C8H9NOS in P-1, at 3 GPa; rVV10 (remark: doubtful); mean electron mass 2.66 m_e
Bi2Sr3Se6 in R-3m, uniaxially strained by +2.4% along [1-100], zero transverse strain; rev-vdW-DF2; mean electron mass 0.23 m_e
RhSrBaH5 in Imm2, uniaxially strained by +2.4% along [100], zero transverse strain; HSE06 hybrid DFT; mean electron mass 0.64 m_e
Bi3AgO6 in P2/m; r2SCAN meta-GGA (remark: doubtful); mean electron mass 2.38 m_e
C8H10N2O6 in P1; rVV10 (remark: doubtful); mean electron mass 4.94 m_e
strontium metavanadate (SrV2O6) in P-31m; DFT (PBEsol) (remark: doubtful); mean electron mass 1.63 m_e
Bi2Si3Se9 in P63/m; rev-vdW-DF2; mean electron mass 0.68 m_e
Sc2BaS4O12 in P-1, lattice fixed to that of BaSc2Se4O12; DFT (PBEsol); mean electron mass 1.39 m_e
Mg8SSe7 in P3m1; r2SCAN meta-GGA; mean electron mass 0.23 m_e
Hf2ZrGeO8 in C2/m; TASK; mean electron mass 0.68 m_e
magnesium metagermanate (MgGeO3) in R32; LMBJ; mean electron mass 0.42 m_e
C7H4F2Se in P21/m, at 0.5 GPa; DFT-LDA; mean electron mass 1.48 m_e
SnK2MgS4 in P-42m; r2SCAN meta-GGA; mean electron mass 0.36 m_e
InSbSeTe2 in R3m; TASK; mean electron mass 0.24 m_e
Cd2Cu2Ba2Te5 in C2/m; DFT (PBEsol) (remark: doubtful); mean electron mass 0.13 m_e
RbScS2 in P63/mmc, on the lattice of CsScS2; r2SCAN+D3(BJ)+SOC; mean electron mass 0.73 m_e
MgCdZn2O4 in R3m; DFT (PBEsol); mean electron mass 0.13 m_e
Ga2BPAs2 in Imm2; r2SCAN+D3(BJ); mean electron mass 0.31 m_e
InGaAl2N4 in C2/m; r2SCAN meta-GGA; mean electron mass 0.35 m_e
SnZrHf2S8 in P1, at 1 GPa; r2SCAN+D3(BJ) (remark: doubtful); mean electron mass 0.53 m_e
HgLi2GeS2Se2 in Fmm2, +1% (001) biaxial strain; WC; mean electron mass 0.17 m_e
aluminum monotelluride (AlTe) in C2/m, lattice fixed to that of GaTe; r2SCAN+D3(BJ) (remark: doubtful); mean electron mass 0.46 m_e
ScInN2 in P3m1, -3.6% uniaxial strain along [0001], other dimensions held; DFT (PBEsol); mean electron mass 0.18 m_e
silane (SiH4) in C2/c, at 2 GPa; rev-vdW-DF2; mean electron mass 0.58 m_e
Si3Ge4 in C2/m, at 4 GPa; GFN1-xTB (tight binding) (remark: doubtful: the gap is so narrow that the bands may be inverted); mean electron mass 0.31 m_e
Ca4ZnO5 in I4; AM05; mean electron mass 0.40 m_e
Sn2SBr2 in R-3m; BEEF-vdW; mean electron mass 0.34 m_e
YHfNO2 in I212121; r2SCAN meta-GGA; mean electron mass 0.57 m_e
Al2TeSe4 in C2/m, lattice fixed to that of Ga2TeSe4; SCAN; mean electron mass 0.31 m_e
SrGeF in R-3m, [1-100], [11-20] shear strain component = +6.75%; MGGAC; mean electron mass 0.33 m_e
AsSeF in P21; HSE06+D3(BJ); mean electron mass 0.51 m_e
H4CuO2Cl2 in Pmna, at 7.5 GPa; LDA+U (remark: doubtful); mean electron mass 1.58 m_e